Si-N bond-breaking reaction in wet etching of silicon nitride by aqueous F⁻ (cluster model Si(NH2)3-NH2), 1 M etchant, 6 more waters treated explicitly, associative channel by r²SCAN-D4/SMD//B3LYP-D4 (remark: this method missed its lab check) → Gibbs free energy of association of the separated reactants into the reactant complex at 25 °C 6.6 kJ/mol, G(TS1) − G(separated reactants) for Si–F formation at 25 °C 37.8 kJ/mol, ΔG(INT1, adduct) at 25 °C relative to separated reactants 25.4 kJ/mol, relative Gibbs energy of TS2 (hydrogen transfer, 25 °C, separated reactants as zero) 18.4 kJ/mol, ΔG of the second intermediate vs. separated reactants (adduct, 25 °C) 4.1 kJ/mol, relative Gibbs energy of TS3 (Si-N scission, 25 °C, separated reactants = 0) 26.5 kJ/mol
aqueous cleavage of the Si-O bond of SiH2(SiH3)-OH (a cluster model of silicon) by water (helped by H3PO4), 1 M etchant, 3 more waters treated explicitly, associative channel by PBE0-D3(BJ)/SMD//B3LYP-D4 (remark: this method missed its lab check) → Gibbs free energy of association of the separated reactants into the reactant complex at 25 °C 19.5 kJ/mol, free energy of the adduct intermediate relative to the isolated reactants at 25 °C 61.2 kJ/mol, relative Gibbs energy of TS2 (Si-O cleavage and H transfer, 25 °C, separated reactants = 0) 59.7 kJ/mol, relative Gibbs energy of the post-reaction complex (25 °C, separated reactants as zero) 12.0 kJ/mol